We ran LDA on the (0 1 0) monoclinic Al3GaN2P2 surface (space group Cm) (6.9 Å thick film) and found that its VBM depth below vacuum is 5.35 eV.
We ran PBEsol on Cd substituting for Al (site 2 of 5) in Ga3Al5As8 (space group Pm) (1 in 10) and found that its substitution energy E_sub is 1.47 eV.
We ran r2SCAN+rVV10 on orthorhombic Ni6CoGe (space group Amm2) (distant dopant pair) and found that its mean density of states in a window of roughly ±0.4 eV centred on E_F is 0.983 states/eV per atom, its spin polarization near the Fermi level is -62.98 %, its total spin moment m_s of the cell is 10.52 Bohr magnetons and its maximum local spin moment is 2.120 Bohr magnetons.
We ran MACE-MPA-0 (machine-learned potential) on W(Nb) in tetragonal Pd9Nb2Y (space group P4/mmm) (site fraction 1/8) and found that its substitution energy E_sub is 1.57 eV.